Computed values

[r2SCAN+rVV10] Zn3Sb2P4 (I212121): formation energy from the elements = -0.12 eV per atom